{"compound": "amorphous ternary oxide containing gallium and zinc in a mole ratio of 1 to 1", "system": "Ga atom (bonded to 5 O; 2.98 Å from the defect) at interstitial H (charge -1; as a hydroxyl; nearest metals Zn at 2.5 Å, Zn at 2.6 Å, Zn at 3.0 Å, Ga at 3.0 Å and Zn at 3.2 Å)", "method": "LAK on r2SCAN geometries", "remark": "such values missed their lab check; a learned potential made the glass; metals trap two of the electrons", "⁷¹Ga quadrupole coupling C_Q (eQV_zz/h) [MHz]": 21.8}
{"compound": "amorphous In-Ga-Zn oxide (In:Ga:Zn = 1:4:1)", "system": "Ga atom (with a share of the trapped electrons; neighbours O at 1.86, 1.87 and 2.00 Å; nearest metal Ga at 2.47 Å; 1.52 Å from the defect) at an O vacancy (charge 0; the missing O was bonded to 3 Ga; nearest metals Ga at 1.5 Å, Ga at 1.7 Å, Ga at 2.5 Å, Ga at 3.3 Å and Ga at 3.5 Å)", "method": "HSE06 on r2SCAN geometries", "remark": "such values missed their lab check; a learned potential made the glass", "⁷¹Ga quadrupole coupling C_Q (eQV_zz/h) [MHz]": 24.1, "EFG tensor asymmetry": 0.59}
{"compound": "amorphous phase of In-Ga-Zn-O with 3:2:1 cation stoichiometry", "system": "Ga atom (bonded to 4 O at 1.82 to 1.89 Å) (the lower in coupling of 2 such), melt-quench model no. 5, without defects", "method": "r²SCAN", "remark": "such values missed their lab check; a learned potential made the glass", "⁷¹Ga quadrupole coupling C_Q (eQV_zz/h) [MHz]": -20.5, "EFG tensor asymmetry": 0.04}
{"compound": "amorphous ternary oxide containing gallium and zinc in a mole ratio of 5 to 1", "system": "Ga atom (bonded to 5 O; 3.47 Å from the defect) at interstitial H (charge -1; as a hydroxyl; nearest metals Ga at 2.4 Å, Ga at 2.5 Å, Zn at 2.8 Å, Ga at 2.9 Å and Ga at 3.0 Å)", "method": "HSE06 on r2SCAN geometries", "remark": "such values missed their lab check; a learned potential made the glass; metals trap two of the electrons; includes a lasting rearrangement of the glass", "⁷¹Ga quadrupole coupling C_Q (eQV_zz/h) [MHz]": 7.2}
{"compound": "amorphous Ga-Zn oxide (Ga:Zn = 2:1)", "system": "Ga atom (bonded to 4 O at 1.80 to 1.93 Å), defect-free, quenched sample 7", "method": "r²SCAN", "remark": "such values missed their lab check; a learned potential made the glass", "⁷¹Ga quadrupole coupling C_Q (eQV_zz/h) [MHz]": -17.4, "EFG tensor asymmetry": 0.54}
{"compound": "Ga₂O₃ in the amorphous phase", "system": "Ga atom (bonded to 5 O; 3.96 Å from the defect) at interstitial H (charge -1; as a hydroxyl; nearest metals Ga at 2.3 Å, Ga at 2.3 Å, Ga at 2.4 Å, Ga at 2.5 Å and Ga at 2.9 Å)", "method": "HSE06 on r2SCAN geometries", "remark": "such values missed their lab check; a learned potential made the glass; metals trap two of the electrons; includes a lasting rearrangement of the glass", "⁷¹Ga quadrupole coupling C_Q (eQV_zz/h) [MHz]": -24.0}
{"compound": "amorphous ternary oxide containing indium and gallium in a mole ratio of 1 to 2", "system": "Ga atom (bonded to 4 O; to 5 O without the defect; 2.42 Å from the defect) at an O vacancy holding one H (charge +1; as H on metal; the missing O was bonded to 1 In and 2 Ga; nearest metals Ga at 1.7 Å, In at 2.2 Å, Ga at 2.4 Å, In at 3.2 Å and Ga at 3.6 Å)", "method": "LAK on r2SCAN geometries", "remark": "such values missed their lab check; a learned potential made the glass", "⁷¹Ga quadrupole coupling C_Q (eQV_zz/h) [MHz]": 18.8}
{"compound": "amorphous In-Ga-Zn oxide (In:Ga:Zn = 2:3:1)", "system": "Ga atom (bonded to 4 O; 3.49 Å from the defect) at interstitial H (charge -1; as a hydroxyl; nearest metals Ga at 2.3 Å, Zn at 2.5 Å, In at 2.6 Å, Ga at 3.1 Å and In at 3.1 Å)", "method": "LAK on r2SCAN geometries", "remark": "such values missed their lab check; a learned potential made the glass; metals trap two of the electrons, and in HSE06 such forms are almost never as stable as charge +1; includes a lasting rearrangement of the glass", "⁷¹Ga quadrupole coupling C_Q (eQV_zz/h) [MHz]": 24.7}
{"compound": "amorphous In-Ga-Zn oxide (In:Ga:Zn = 1:3:2)", "system": "Ga atom (bonded to 4 O at 1.84 to 1.88 Å), defect-free, quenched sample 8", "method": "HSE06 on r2SCAN geometries", "remark": "such values missed their lab check; a learned potential made the glass", "⁷¹Ga quadrupole coupling C_Q (eQV_zz/h) [MHz]": 19.1}
{"compound": "amorphous phase of In-Ga-Zn-O with 5:1:3 cation stoichiometry", "system": "Ga atom (bonded to 4 O; 3.57 Å from the defect) at an O vacancy with one H 2.5 Å away (charge -1; as H on metal; the missing O was bonded to 2 In, 1 Ga and 1 Zn; the metals nearest to the vacant site are In at 1.8 Å, In at 1.9 Å, In at 2.7 Å, In at 3.3 Å and Ga at 3.6 Å)", "method": "LAK on r2SCAN geometries", "remark": "such values missed their lab check; a learned potential made the glass; it may ionize in a larger cell; metals trap two of the electrons, and in HSE06 such forms are almost never as stable as charge +1", "⁷¹Ga quadrupole coupling C_Q (eQV_zz/h) [MHz]": 14.0}
{"compound": "amorphous In-Ga oxide (In:Ga = 1:5)", "system": "Ga atom (with a share of the trapped electrons; neighbours O at 1.87, 1.88 and 1.91 Å; nearest metal Ga at 2.38 Å; 4.16 Å from the defect) at interstitial H (charge -1; as a hydroxyl; nearest metals Ga at 2.6 Å, Ga at 2.6 Å, Ga at 2.8 Å, Ga at 2.8 Å and In at 3.0 Å)", "method": "r²SCAN", "remark": "such values missed their lab check; a learned potential made the glass; the structure isn't a minimum in HSE06; metals trap two of the electrons, and in HSE06 such forms are almost never as stable as charge +1; includes a lasting rearrangement of the glass; the sign means little, as η is near 1", "⁷¹Ga quadrupole coupling C_Q (eQV_zz/h) [MHz]": -17.3, "EFG tensor asymmetry": 0.91}
{"compound": "amorphous ternary oxide containing gallium and zinc in a mole ratio of 1 to 5", "system": "Ga atom (bonded to 4 O at 1.82 to 1.92 Å), melt-quench model no. 5, without defects", "method": "r²SCAN", "remark": "such values missed their lab check; a learned potential made the glass", "⁷¹Ga quadrupole coupling C_Q (eQV_zz/h) [MHz]": -21.3, "EFG tensor asymmetry": 0.86}
{"compound": "amorphous ternary oxide containing indium and gallium in a mole ratio of 1 to 1", "system": "Ga atom (bonded to 4 O; 2.62 Å from the defect) at an O vacancy with one H 2.1 Å away (charge -1; as H on metal; the missing O was bonded to 2 In and 1 Ga; the metals nearest to the vacant site are Ga at 1.6 Å, In at 2.0 Å, In at 2.2 Å, In at 3.7 Å and Ga at 3.7 Å)", "method": "LAK on r2SCAN geometries", "remark": "such values missed their lab check; a learned potential made the glass; it may ionize in a larger cell; metals trap two of the electrons, and in HSE06 such forms are almost never as stable as charge +1", "⁷¹Ga quadrupole coupling C_Q (eQV_zz/h) [MHz]": -19.5}
{"compound": "amorphous ternary oxide containing indium and gallium in a mole ratio of 2 to 1", "system": "Ga atom (bonded to 4 O; 3.39 Å from the defect) at an O vacancy (charge +2; the missing O was bonded to 2 In and 2 Ga; nearest metals In at 1.8 Å, Ga at 2.1 Å, In at 2.2 Å, Ga at 2.6 Å and Ga at 3.4 Å)", "method": "HSE06 on r2SCAN geometries", "remark": "such values missed their lab check; a learned potential made the glass; includes a lasting rearrangement of the glass", "⁷¹Ga quadrupole coupling C_Q (eQV_zz/h) [MHz]": 20.5}
{"compound": "amorphous ternary oxide containing gallium and zinc in a mole ratio of 1 to 2", "system": "Ga atom (bonded to 5 O; to 4 O without the defect; 2.68 Å from the defect) at interstitial H (charge -1; as a hydroxyl; nearest metals Zn at 2.5 Å, Zn at 2.6 Å, Ga at 2.7 Å, Zn at 2.7 Å and Ga at 2.7 Å)", "method": "LAK on r2SCAN geometries", "remark": "such values missed their lab check; a learned potential made the glass; metals trap two of the electrons, and in HSE06 such forms are almost never as stable as charge +1; includes a lasting rearrangement of the glass", "⁷¹Ga quadrupole coupling C_Q (eQV_zz/h) [MHz]": 11.1}
{"compound": "InGaZnO₄ in a low-density amorphous state at 5.53 g/cm³", "system": "Ga atom (bonded to 4 O; 3.09 Å from the defect) at an O vacancy holding two H (charge 0; as two H on metals; the missing O was bonded to 3 In and 1 Ga; nearest metals Ga at 1.9 Å, In at 2.3 Å, In at 2.4 Å, In at 2.8 Å and Zn at 3.3 Å)", "method": "LAK on r2SCAN geometries", "remark": "such values missed their lab check; a learned potential made the glass; includes a lasting rearrangement of the glass", "⁷¹Ga quadrupole coupling C_Q (eQV_zz/h) [MHz]": 25.0}